ωB97M-V//r²SCAN+rVV10 predicts that the ligand transfer F* + AlCl2(CH3) → Cl* + AlFCl(CH3), which hands Cl to a top Si atom (originally bonded to 3 O and 1 F) on a-SiO2 surface, F surface density 4.1 nm⁻² (periodic surface cell, 1.45 nm² in area) (remark: r2SCAN+rVV10 missed its lab check on barriers; a higher saddle may lie on the way; one patch of a glass that a learned potential made; the surface is metastable, as it has a lower form) has an activation barrier relative to the adsorbed state of 1.06 eV, a relative energy of the transition state, with the separated reactants as zero of 0.19 eV, a reverse barrier from the adsorbed products of 0.97 eV and an overall barrier including desorption (largest rise from any state to a later one) of 1.17 eV.

r²SCAN+rVV10 predicts that the reaction PH2* → PH* + H* (decomposition of an adsorbed fragment; the group's H moves to a surface Ge atom that is two bonds from its site, and its P atom bonds to a surface Ge atom that is two bonds from its site) at the two atoms of one dimer (Ge-PH2 and Ge-H) on otherwise clean Ge(001)-2×1, strained by −3.0% in its plane (2.41 nm² cell) (remark: this method missed its lab check on barriers; may be too high, as neighbouring dimers tilt alike at a saddle) has an activation barrier of 1.33 eV and a reverse reaction barrier of 0.93 eV.

RPBE//r²SCAN+rVV10 gives the reaction N-WF3(NH2)2* + NH3 → N-WF2(NH2)3* + HF (co-reactant's ligand exchange; following N-H* + WF6 → N-WF5* + HF and then N-WF5* + NH3 → N-WF4(NH2)* + HF and then N-WF4(NH2)* + NH3 → N-WF3(NH2)2* + HF; the grafted W is bonded to one N of the surface; one surface proton has also moved) on β-Si3N4(0001) with 6.0 NH2 and 6.0 NH per nm² (1.50 nm² cell) (remark: r2SCAN+rVV10 missed its lab check on barriers; a higher saddle may lie on the way; other bonds change too) an E_a as the largest rise from a minimum to a saddle point of 0.80 eV and an overall energy barrier including desorption (largest rise from any state to a subsequent one) of 1.18 eV.